gaseous MgCp(tBu)⁻, doublet, anion of: (tert-butyl)(cyclopentadienyl)magnesium / ωB97X-D3(BJ) (remark: the ion is at best metastable) / shortest central atom–ligand distance d(Mg–C): 2.188 Å / longest Mg–C distance from the central atom to a ligand: 2.496 Å / C–Mg–Cp(centroid): 124 deg